Formula	Case	Method	Remark	Result
aqueous-phase silicon–nitrogen bond scission by two HF in silicon nitride modeled as the Si(NHSiH3)(NH2)2-NHSiH3 cluster	3 extra explicit H2O, [preassociated etchant] = 1 M, associative mechanism	ωB97M-V/SMD//B3LYP-D4	this method missed its lab check	electronic energy change on forming the reactant complex from the isolated reactants -74.3 kJ mol⁻¹; E_elec rel. to isolated reactants (TS1, Si-F formation/H transfer) -67.2 kJ mol⁻¹; electronic energy of INT1 (adduct) relative to the isolated reactants -120.6 kJ mol⁻¹; second-step (2 H transfers) transition-state electronic energy relative to the reactants at infinite separation -116.2 kJ mol⁻¹; electronic energy of the second intermediate (adduct) relative to the isolated reactants -160.5 kJ mol⁻¹; ΔE‡_elec (separated reactants → TS3, Si–F bond formation) -123.3 kJ mol⁻¹
a-InZnO (In:Zn = 2:1)	O atom (neighbours In at 2.04 Å (which has 5 O), In at 2.15 Å (4 O), In at 2.18 Å (5 O); 3.32 Å from the defect) at an O vacancy holding one H (charge -1; as H on metal; the missing O was bonded to 3 In and 1 Zn; nearest metals In at 1.9 Å, In at 2.1 Å, In at 2.6 Å, Zn at 2.7 Å and In at 2.9 Å)	HSE06 on r2SCAN geometries	such values missed their lab check; a learned potential made the glass; it may ionize in a larger cell; metals trap two of the electrons, and in HSE06 such forms are almost never as stable as charge +1	¹⁷O quadrupolar coupling constant C_Q 5.21 MHz; electric field gradient asymmetry parameter 0.48